DFT results

According to r2SCAN+rVV10, K<sub>2</sub>Ta<sub>3</sub>Cl<sub>9</sub> (space group No. 12) has an elastic constant (C11) of 32.9 GPa, an elastic constant (C12) of 24.9 GPa, an elastic constant (C13) of 10.1 GPa, an elastic constant (C22) of 29.1 GPa, an elastic constant (C23) of 5.8 GPa and an elastic constant (C33) of 39.3 GPa.
At the DFT (r2SCAN) level, SrLaAuSn (space group F-43m) shows an electrons per atom (filled shells, Sn 5s) of 1.5, a band centre from the Fermi level (filled shells, Sn 5s) of -7.23 eV, an electrons per atom (filled shells, Sn 5p) of 3.5 and a band centre from the Fermi level (filled shells, Sn 5p) of -1.62 eV.
At the DFT (r2SCAN) level, NbVIr<sub>2</sub> (space group No. 123) shows a states at the Fermi level per eV per atom of its element (Nb 4d) of 0.60, a states at the Fermi level per eV per atom of its element (V 3d) of 0.75 and a states at the Fermi level per eV per atom of its element (Ir 5d) of 0.25.
At the DFT (r2SCAN) level, Mg<sub>5</sub>Rh (space group No. 12) shows a mean Bader charge (Mg) of 0.97 e and a mean Bader charge (Rh) of -4.83 e.
According to DFT (r2SCAN), Rh<sub>2</sub>Zn<sub>6</sub>Ga (space group No. 12) has an interband ε2 (0.5 eV) of 63, an interband ε2 (0.75 eV) of 50, an interband ε2 (1 eV) of 25, an interband ε2 (1.25 eV) of 15, an interband ε2 (1.5 eV) of 12 and an interband ε2 (2 eV) of 16.
According to r2SCAN+U, BaZnVF<sub>7</sub> (space group No. 14) has an elastic constant (C46) of -7.2 GPa.
According to r2SCAN+U+rVV10 shifted to the HSE06 gap, BaSr<sub>2</sub>MnCl<sub>8</sub> (space group No. 10) has a refractive index at 589 nm (at 19° from c) of 1.69, a refractive index at 589 nm (at 19° from a) of 1.70 and a refractive index at 589 nm (along b) of 1.72.
At the DFT (r2SCAN) level, FeRhAl<sub>2</sub> (space group No. 123) shows a reflectance (450 nm) of 45 %, a reflectance (550 nm) of 47 %, a reflectance (633 nm) of 54 % and a reflectance (650 nm) of 56 %.
At the DFT (r2SCAN) level, the 99Ru Mössbauer spectrum of MnRuP (space group No. 62) shows an isomer shift against Ru metal (Ru) of -0.34 mm/s.
At the DFT (r2SCAN) level, NbFe4Al3 (space group P4/mmm) shows a wavelength (dip in reflectance) of 670 nm and a reflectance (dip in reflectance) of 46 %.
According to DFT (r2SCAN), Pd<sub>7</sub>Ga<sub>3</sub> (space group No. 12) (remark: metallic, and in good metals electrons carry most of the heat) has an electronic thermal conductivity by Wiedemann Franz at 300 K of 37 W/(m K), a bulk over shear modulus of 3.05, a longitudinal sound speed of 4.72 km/s, a transverse sound speed of 2.25 km/s, a mean sound speed of 2.54 km/s, a Debye temperature of 309 K and a minimum lattice thermal conductivity of 0.86 W/(m K).
According to DFT (r2SCAN), Y<sub>7</sub>Rh<sub>2</sub>Se<sub>2</sub> (space group No. 44) has a nearest neighbours (Y–Rh) of 2.80 Å and a nearest neighbours (Y–Se) of 2.98 Å.
At the r2SCAN+rVV10 level, TlMgCl3 (space group Pnma) shows a mean Bader basin volume (Tl) of 28.3 Å³, a mean Bader basin volume (Mg) of 5.5 Å³ and a mean Bader basin volume (Cl) of 29.1 Å³.
At the r2SCAN+rVV10 level, Ac<sub>6</sub>CrSi<sub>2</sub>S<sub>14</sub> (space group No. 1) shows a sizes of spin moments (with spin-orbit coupling, Cr) of 3.42 μB.
At the r2SCAN+rVV10 level, Rb<sub>2</sub>Zn<sub>2</sub>SbAs (space group No. 187) shows a mean Bader basin volume (Rb) of 29.4 Å³, a mean Bader basin volume (Zn) of 21.7 Å³, a mean Bader basin volume (Sb) of 42.5 Å³ and a mean Bader basin volume (As) of 38.1 Å³.
According to r2SCAN+rVV10, SrYTe2 (space group R-3m) has a width of hyperbolic range of 0.00 eV and a mean interband ε2 from 800 to 2500 nm of 3.1.